Within DFT-r2SCAN, Rb2CuAgZn2Se4 (space group C2/m) (-1.6% uniaxial strain along [100]) (remark: without LO-TO splitting) is found to have a highest zone-center phonon frequency of 311 cm⁻¹. Within DFT-PBEsol, CaMn2P2 (space group P-3m1) (+1.5% uniaxial deformation along [0001]) (remark: without LO-TO splitting) is found to have a highest zone-center phonon frequency of 405 cm⁻¹. Hf2CoN (space group Cmcm) (-1.6% uniaxial deformation along [010]) was studied in DFT-PBEsol (remark: without LO-TO splitting), where its highest zone-center phonon frequency equals 513 cm⁻¹. Within rVV10, HfPtS4 (space group P-3m1) (remark: without LO-TO splitting) is found to have a highest zone-center phonon frequency of 323 cm⁻¹. YAg2 (space group I4/mmm) was studied in DFT-PBEsol (remark: without LO-TO splitting), where its highest zone-center phonon frequency equals 175 cm⁻¹. Within SG4, GeSi10C (space group P3m1) (remark: without LO-TO splitting) is found to have a highest zone-center phonon frequency of 720 cm⁻¹. Within DFT-PBEsol, NbRuPtCu (space group Pmmm) (remark: without LO-TO splitting) is found to have a highest zone-center phonon frequency of 222 cm⁻¹. Within DFT (LDA), InSnSb2 (space group Cmmm) (on the lattice of AuSnSb2) (remark: without LO-TO splitting) is found to have a highest zone-center phonon frequency of 159 cm⁻¹. Within DFT-PBEsol, TaWInC (space group P-6m2) (remark: without LO-TO splitting) is found to have a highest zone-center phonon frequency of 694 cm⁻¹. ZnBr3 (space group C2) was studied in DFT-r2SCAN (remark: without LO-TO splitting), where its highest zone-center phonon frequency equals 223 cm⁻¹. Within DFT-PBEsol, AlGaAsSb (space group R3m) (remark: without LO-TO splitting) is found to have a highest zone-center phonon frequency of 354 cm⁻¹. Within DFT-PBEsol, Cu2GeS3 (space group Imm2) (-0.75% uniaxial deformation along [010]) (remark: without LO-TO splitting) is found to have a highest zone-center phonon frequency of 390 cm⁻¹.